HfTi4Al (Cmmm) by r²SCAN => log moment slope with log volume 18.4